Computed values

## (0001)-oriented β-Si3N4 with 6.0 NH2 and 6.0 NH surface species per nm², band of the rock of CH3 bonded to Si (the 2nd highest in wavenumber of 3 such; one mode per cell) at the reacting site after the step N-H* + SiMe3Cl → N-SiMe2Cl* + CH4, simulation cell of 1.5 nm²
GGA-PBEsol results
remark: not checked against measurements; the product may have lower forms
infrared intensity (per cell, field normal to the surface): 8.4 km/mol

## bare InAs(110), band of the symmetric Si-C stretch of CH3 bonded to Si (one mode per cell) at the reacting site after the step SiMe3(NMe2) → SiMe3* + NMe2*, 1.6 nm² cell
GGA-PBEsol results
remark: not checked against measurements; the product may have lower forms; rough, from few k-points
infrared intensity (per cell, summed over both in-plane directions): 32 km/mol

## alpha-cristobalite SiO2 (101) surface carrying 4.9 × 10¹⁴ single silanols/cm², band of the bend of OH bonded to Si (mixed with the Si-O stretch of OH bonded to Si; one mode per cell) at the reacting site before the step La-O-H* + Hf(NMe2)4 → La-O-Hf(NMe2)3* + HNMe2 (earlier: LaCp3 binds at O-H and loses Cp as CpH, then H2O replaces the grafted group's Cp with OH, releasing CpH (twice)), simulation cell of 1.6 nm²
r²SCAN+rVV10 results
remark: not checked against measurements; other bonds also changed, which the equation doesn't show
infrared intensity (per cell, field normal to the surface): 69 km/mol

## InGaZnO4 (amorphous, surface OH: 6.9 nm⁻²), band of the skeletal bend at N bonded to two C and Si (mixed with the torsion of CH3 bonded to C; skeletal bend at CH2 bonded to C and N; the 3rd highest in wavenumber of 3 such; one mode per cell) at the reacting site before the step O-SiH2(NEt2)* + H2O → O-SiH2(OH)* + HNEt2 (earlier: SiH2(NEt2)2 binds at O-H and loses NEt2 as HNEt2), simulation cell of 1.2 nm²
GGA-PBEsol results
remark: not checked against measurements; one small patch, and a learned potential made the glass; rough, from few k-points
infrared intensity (per cell, summed over both in-plane directions): 4.2 km/mol

## bare hexagonal La2O3(0001), band of the torsion of CH3 bonded to N (mixed with the skeletal bend at N bonded to two C and two La; one mode per cell) at the reacting site after the step SiMe3(NMe2) → SiMe3* + NMe2*, simulation cell of 1.2 nm²
r²SCAN+rVV10 results
remark: not checked against measurements; the product may have lower forms; less sure, as it couples to atoms that were held
infrared intensity (per cell, field normal to the surface): 0.9 km/mol

## Si(100)-(2×1), with one NH2 and one H on each dimer, and every NH2 on the same side of the row, band of the scissor of NH2 bonded to Si (2 modes per cell) at the reacting site before the step N-H* + Hf(NEtMe)4 → N-Hf(NEtMe)3* + HNEtMe, 1.2 nm² cell
rev-vdW-DF2 results
remark: not checked against measurements
infrared intensity (per cell, field normal to the surface): 16 km/mol

## pristine Ru(0001) slab, band of the skeletal bend at Ru bonded to C and 9 Ru (mixed with the skeletal bend at CH2 bonded to C and three Ru; antisymmetric Ru-C stretch of CH2 bonded to C and three Ru; one mode per cell) at the reacting site before the step ZnEt* → Zn* + Et* (earlier: ZnEt2 dissociates at its bond to Et), simulation cell of 1.0 nm²
r²SCAN+rVV10 results
remark: not checked against measurements
infrared intensity (per cell, field normal to the surface): 0.0 km/mol

## hydroxylated monoclinic HfO2(-111), with 2.3 terminal OH and 2.3 bridging OH per nm², band of the bend of OH bonded to two Hf (the lower in wavenumber of 2 such; 2 modes per cell) at the reacting site before the step O-H* + SiH3(NSi2H6) → O-SiH3* + disilazane, 1.3 nm² cell
rev-vdW-DF2 results
remark: not checked against measurements
infrared intensity (per cell, field normal to the surface): 49 km/mol

## hydrogen-terminated Si0.5Ge0.5(100) (2×1 reconstruction, one hydrogen atom at each end of every dimer), band of the bend of SiH bonded to two Ge and Si (mixed with the bend of SiH bonded to three Ge; 5 modes per cell), simulation cell of 1.2 nm²
GGA-PBEsol results
remark: not checked against measurements; one random arrangement of the alloy
infrared intensity (per cell, field normal to the surface): 0.3 km/mol

## hydroxylated α-Al2O3(0001), with 15.3 bridging OH per nm², band of the rock of CH3 bonded to C (mixed with the twist of CH2 bonded to C and Zn; wag of CH2 bonded to C and Zn; the lower in wavenumber of 2 such; 2 modes per cell) at the reacting site after the step O-SiMe3* + ZnEt2 → O-ZnEt* + SiMe3Et (earlier: SiMe3(NMe2) binds at O-H and loses NMe2 as HNMe2), 1.4 nm² cell
GGA-PBEsol results
remark: not checked against measurements; another conformer than in r2SCAN+rVV10; the product may have lower forms
infrared intensity (per cell, field normal to the surface): 1.4 km/mol

## Ir(111)-(2×2)-O (fcc hollow, 1/4 ML), band of the bend of CH bonded to two C and Ir (mixed with the C-C stretch of CH bonded to two C and Ir; the 2nd highest in wavenumber of 6 such; one mode per cell) at the reacting site after the step RuCp2 → Ru(C5H5)* + C5H5*, simulation cell of 1.0 nm²
r²SCAN+rVV10 results
remark: not checked against measurements; the product may have lower forms
infrared intensity (per cell, field normal to the surface): 0.1 km/mol

## Ge(100)-(2×1) with the dangling bond of each dimer atom saturated by H, band of the umbrella of CH3 bonded to N (2 modes per cell) at the reacting site after the step Ge-H* + SiMe3(NMe2) → Ge-NMe2* + SiHMe3, simulation cell of 1.3 nm²
GGA-PBEsol results
remark: not checked against measurements; the product may have lower forms
infrared intensity (per cell, field normal to the surface): 2.3 km/mol

## H2S-covered zinc-blende ZnS(110) (one molecule per topmost Zn, degree of dissociation into SH and H equal to 1/3), band of the wag of SH2 bonded to Zn (mixed with the rock of SH2 bonded to Zn; the lower in wavenumber of 2 such; one mode per cell) at the reacting site after the step S-H* + HfCl4 → S-HfCl3* + HCl, simulation cell of 1.2 nm²
GGA-PBEsol results
remark: not checked against measurements; the product may have lower forms; rough, from few k-points
infrared intensity (per cell, summed over both in-plane directions): 14 km/mol

## clean GaN(10-10) slab, band of the antisymmetric deformation of CH3 bonded to Si (6 modes per cell) at the reacting site after the step SiMe3(NMe2) → SiMe3* + NMe2*, simulation cell of 1.0 nm²
GGA-PBEsol results
remark: not checked against measurements; the product may have lower forms
infrared intensity (per cell, field normal to the surface): 7.4 km/mol

## ZrO2(-111) (monoclinic, clean surface), band of the C-H stretch of CH3 bonded to N (the higher in wavenumber of 2 such; one mode per cell) at the reacting site after the step SiMe3(NMe2) → SiMe3* + NMe2*, simulation cell of 1.3 nm²
GGA-PBEsol results
remark: not checked against measurements; the product may have lower forms; rough, from few k-points
infrared intensity (per cell, summed over both in-plane directions): 23 km/mol

## bare W(110), band of the skeletal bend at C bonded to three C and Ru (the 2nd highest in wavenumber of 3 such; 2 modes per cell) at the reacting site after the step Ru(dmbd)(CO)3 → Ru(dmbd)(CO)2* + CO* (dmbd = 2,3-dimethylbutadiene), 1.1 nm² cell
r²SCAN+rVV10 results
remark: not checked against measurements; the product may have lower forms
infrared intensity (per cell, field normal to the surface): 0.2 km/mol

## bare Mo(110), band of the C-C stretch of CH bonded to two C and Mo (mixed with the bend of CH bonded to two C and Mo; bend of CH bonded to two C and two Mo; the 2nd highest in wavenumber of 3 such; 2 modes per cell) at the reacting site after the step aniline → NHPh* + H* (aniline dissociates at a bond to H), 1.1 nm² cell
r²SCAN+rVV10 results
remark: not checked against measurements; the product may have lower forms
infrared intensity (per cell, field normal to the surface): 0.0 km/mol